First-principles data

| Compound | Symmetry | System | Functional | Result | observed |
|---|---|---|---|---|---|
| NiCoO<sub>2</sub> | R-3m, rhombohedral | - | r²SCAN | lattice constant a 2.790 Å; lattice constant c 16.75 Å; D<sub>calc</sub> 6.598 g/cm^3; average distance from each atom to its closest neighbor 1.829 Å; shortest O nearest-neighbour distance 1.810 Å; maximum distance from O to its first-shell neighbors 1.887 Å | - |
| Hf<sub>2</sub>TiSiO<sub>8</sub> | I-4m2, tetragonal | external pressure of 6 GPa | r²SCAN | lattice constant a 6.611 Å; lattice constant c 6.135 Å; D<sub>calc</sub> 6.947 g/cm^3; average distance from each atom to its closest neighbor 1.766 Å; shortest Ti nearest-neighbour distance 1.776 Å; maximum distance from Ti to its first-shell neighbors 1.776 Å | - |
| Mn<sub>4</sub>Fe | I4/m, tetragonal | external pressure of 6 GPa | GGA-PBEsol | lattice constant a 6.132 Å; lattice constant c 2.757 Å; D<sub>calc</sub> 8.828 g/cm^3; average distance from each atom to its closest neighbor 2.370 Å; ⟨d⟩ from the Mn site to its 12 NNs 2.500 Å | - |
| Ba<sub>2</sub>Zn<sub>2</sub>O<sub>2</sub>SeTe | P3m1, trigonal | - | r²SCAN | lattice constant a 4.249 Å; lattice constant c 12.51 Å; D<sub>calc</sub> 5.466 g/cm^3; average distance from each atom to its closest neighbor 2.243 Å | - |
| Ga4NAs3 | Cm | - | r²SCAN | lattice constant a 12.57 Å; b-axis lattice constant 3.817 Å; lattice constant c 6.602 Å; D<sub>calc</sub> 5.520 g/cm^3; average distance from each atom to its closest neighbor 2.205 Å; ∠(a, c) of the conventional cell 100.5 degrees | - |
| KBiSTe | R3m, rhombohedral | - | HSE | lattice constant a 4.323 Å; lattice constant c 23.63 Å; D<sub>calc</sub> 5.310 g/cm^3; average distance from each atom to its closest neighbor 3.023 Å | - |
| Na3LiSr2O4 | Cm | -2% biaxial strain in the (100) plane | r²SCAN | lattice constant a 14.18 Å; b-axis lattice constant 3.581 Å; lattice constant c 6.219 Å; D<sub>calc</sub> 3.681 g/cm^3; average distance from each atom to its closest neighbor 2.226 Å; shortest O nearest-neighbour distance 1.943 Å | - |
| Rb<sub>2</sub>CdF<sub>2</sub>I<sub>2</sub> | I4/mmm, tetragonal | - | r²SCAN | lattice constant a 4.815 Å; lattice constant c 17.39 Å; D<sub>calc</sub> 4.738 g/cm^3; average distance from each atom to its closest neighbor 2.707 Å; shortest Rb nearest-neighbour distance 3.011 Å; maximum distance from Rb to its first-shell neighbors 3.011 Å | - |
| Nb<sub>3</sub>Ru | Fm-3m, cubic | external pressure of 10 GPa | r²SCAN | lattice constant a 6.341 Å; D<sub>calc</sub> 9.893 g/cm^3; average distance from each atom to its closest neighbor 2.746 Å; shortest Nb nearest-neighbour distance 2.746 Å; maximum distance from Nb to its first-shell neighbors 2.746 Å; ΔV/V<sub>0</sub> -4.154 % | - |
| Ca<sub>3</sub>Ag<sub>2</sub> | P-3m1, trigonal | - | r²SCAN | lattice constant a 5.201 Å; lattice constant c 6.359 Å; D<sub>calc</sub> 3.746 g/cm^3; average distance from each atom to its closest neighbor 3.142 Å | - |
| GaAlB2N4 | R3m | at 6 GPa | r²SCAN | lattice constant a 2.843 Å; lattice constant c 28.14 Å; D<sub>calc</sub> 4.408 g/cm^3; average distance from each atom to its closest neighbor 1.653 Å; shortest N nearest-neighbour distance 1.506 Å; maximum distance from N to its first-shell neighbors 1.920 Å | - |
| MgZn<sub>3</sub>O<sub>4</sub> | P-43m, cubic | external pressure of 8 GPa | r²SCAN | lattice constant a 4.484 Å; D<sub>calc</sub> 5.238 g/cm^3; average distance from each atom to its closest neighbor 1.934 Å; shortest O nearest-neighbour distance 1.925 Å; maximum distance from O to its first-shell neighbors 1.947 Å; ΔV/V<sub>0</sub> -4.821 % | - |
| Er<sub>2</sub>BiTe | R-3m, rhombohedral | external pressure of 4.5 GPa | GGA-PBEsol | lattice constant a 4.291 Å; lattice constant c 21.05 Å; D<sub>calc</sub> 9.960 g/cm^3; average distance from each atom to its closest neighbor 3.033 Å; shortest Er nearest-neighbour distance 3.030 Å; maximum distance from Er to its first-shell neighbors 3.041 Å | - |
| Cs<sub>2</sub>LiGaCl<sub>6</sub> | Fm-3m, cubic | external pressure of 1 GPa | r²SCAN | lattice constant a 10.02 Å; D<sub>calc</sub> 3.661 g/cm^3; average distance from each atom to its closest neighbor 2.642 Å; ⟨d⟩ from the Ga site to its 6 NNs 2.385 Å | - |
| TiSiC<sub>2</sub> | R3m, rhombohedral | +1% uniaxial strain parallel to [0001] | r²SCAN | lattice constant a 3.177 Å; lattice constant c 16.19 Å; D<sub>calc</sub> 3.519 g/cm^3; average distance from each atom to its closest neighbor 1.937 Å; shortest C nearest-neighbour distance 1.910 Å; maximum distance from C to its first-shell neighbors 2.100 Å | - |
| ilmenite-type ZnSiO3 | R-3 | - | r²SCAN | lattice constant a 4.748 Å; lattice constant c 13.77 Å; D<sub>calc</sub> 5.242 g/cm^3; average distance from each atom to its closest neighbor 1.811 Å; shortest Si nearest-neighbour distance 1.771 Å; maximum distance from Si to its first-shell neighbors 1.811 Å | a = 4.746, c = 13.757 Å (ilmenite), density 5.253 g/cm³ (ilmenite, X-ray density, powder X-ray diffraction) |